{"compound": "gas-phase reaction [PbH2]2 → 2 PbH2", "method": "ωB97M(2)//PBE0-D3(BJ)", "remark": "not checked against measurements", "dissociation enthalpy (T = 298 K) [kJ/mol]": 137.1}